r²SCAN gives BaLaIn [P4/nmm] a mean Bader basin volume V$_{Bader}$ of Ba of 36.4 Å³, a mean Bader basin volume V$_{Bader}$ of La of 31.0 Å³ and a mean Bader basin volume V$_{Bader}$ of In of 56.2 Å³.

r²SCAN+U predicts that CoHfF6 [R-3m] has a valence-band hole effective mass within the ab plane of 33 m_e and a m*$_{h}$,∥c of 33 m_e.